Simulation summary

| compound | space group | system | theory | result |
|---|---|---|---|---|
| GaTi$_{2}$ | I4/mmm | - | DFT (LDA) | D(E) averaged from about 0.4 eV below to about 0.4 eV above E$_{F}$ 0.877 states/eV per atom |
| Ruddlesden-Popper Al$_{2}$Sm$_{2}$SrO$_{7}$ | - | point defect $\mathrm{N_{O}}$ (site 3 of 3), 14.3% N | DFT (PBEsol) | lattice constant a 3.725 Å; length of lattice vector c 19.80 Å; average of the 2 shortest interatomic distances from the doping site 1.891 Å; ΔV$_{atom}$/V$_{atom}$ 1.325 % |